DFT results

r2SCAN+rVV10 run on Ga2CrO4 (No. 164) (remark: without LO-TO splitting) finished: maximum zone-center phonon frequency (no LO-TO splitting) = 604 cm⁻¹
GFN1-xTB (tight binding) run on InAl3P2SbAs (Amm2) finished: lowest zone-center optical phonon frequency (negative if imaginary) = -74.31 cm⁻¹
DFT-HSE06 run on AlIn4PAs4 (No. 160) finished: enthalpy of formation = -0.39 eV per atom
DFT-PBEsol run on In2C3N6 (No. 167) finished: ε_∞ (isotropic average) = 4.175, long-wavelength refractive index n_∞ averaged over polarisation directions = 2.043, signed birefringence (n_ε − n_ω) = 0.644
r2SCAN+rVV10 run on Mo2WHfS8 (No. 5) (remark: without LO-TO splitting) finished: maximum zone-center phonon frequency (no LO-TO splitting) = 402 cm⁻¹
DFT (LDA) run on Al3BN4 (No. 215) finished: average volume per atom = 9.1 Å3/atom
DFT-r2SCAN run on AuK5P2 (No. 166) finished: enthalpy of formation = -0.49 eV per atom
DFT-HSE06 run on SnNi2Cu (No. 123) finished: mean density of states in a window of roughly ±0.4 eV centred on E_F = 0.344 states/eV per atom, highest phonon frequency at q = 0 for the cell used in the calculation = 247.5 cm⁻¹
DFT-PBEsol run on MoPt (Pmma), +0.5% uniaxial strain along [001] finished: average volume per atom = 14.9 Å3/atom
MS1 run on Hf2CSb (No. 194) finished: average volume per atom = 17.0 Å3/atom
WC run on Ga2S2Te (I41md), -1.5% uniaxial strain along [100] finished: strain energy = 1.062 meV atom⁻¹, uniaxial stress (tension positive) = -0.796 GPa
BEEF-vdW run on CsCaAs (P4/nmm) finished: c33 = 25.75 GPa, c44 = 6.25 GPa, Poisson's ratio (Voigt–Reuss–Hill average) = 0.262, polycrystalline longitudinal elastic wave velocity v_l = 2.999 km/s, isotropic aggregate V_S = 1.704 km/s, Θ_D (elastic) = 166.8 K
PET-MAD-S 1.6 (machine-learned potential) run on AgScSiSe4 (I-4) (remark: without LO-TO splitting) finished: maximum zone-center phonon frequency (no LO-TO splitting) = 415 cm⁻¹
MACE-MPA-0 (machine-learned potential) run on AlTlPAs (No. 156) finished: K_0 = 62 GPa
SevenNet-0 (machine-learned potential) run on NiMnO2 (No. 65), at 8 GPa finished: average volume per atom = 10.0 Å3/atom
DFT-r2SCAN run on Ge3SSe2 (No. 12) finished: enthalpy of formation = -0.14 eV per atom
DFT-PBEsol run on Pt2Y2Te (No. 187), on the lattice of Y2Ni2Te finished: mean density of states in a window of roughly ±0.2 eV centred on E_F = 0.367 states/eV per atom, ħω_p,ab = 1.754 eV, intraband plasma frequency ω_p (E ∥ c) = 1.349 eV, orientation-averaged ρλ product = 79.36 10⁻¹⁶ Ω m², (ρλ)_ab = 71.89 10⁻¹⁶ Ω m², out-of-plane (c-axis) ρλ product = 100.2 10⁻¹⁶ Ω m²
DFT-r2SCAN run on Hf6C2O (No. 162) finished: mean density of states in a window of roughly ±0.4 eV centred on E_F = 0.674 states/eV per atom, highest phonon frequency at q = 0 for the cell used in the calculation = 602.7 cm⁻¹
r2SCAN+D3(BJ) run on AuAgNa2F8 (No. 69) finished: average volume per atom = 13.2 Å3/atom
DFT-r2SCAN run on In2Ga3NAs4 (R3m), +1% biaxial strain in the (0001) plane finished: strain energy = 2.172 meV atom⁻¹, average in-plane stress (tensile positive) = 1.544 GPa
DFT-r2SCAN run on Mg5SrP4 (No. 164) (remark: without LO-TO splitting) finished: maximum zone-center phonon frequency (no LO-TO splitting) = 361 cm⁻¹
WC run on SnCdPb2Se4 (No. 160) (remark: doubtful: the gap is so narrow that the bands may be inverted) finished: reciprocal of the direction-averaged inverse hole effective mass = 0.214 m_e
DFT-HSE06 run on Ru2W3Ta2 (No. 166) finished: computed energy gap = 0.00 eV
SCAN+rVV10 run on W3Nb2Mo (No. 123) finished: mean density of states in a window of roughly ±0.2 eV centred on E_F = 0.397 states/eV per atom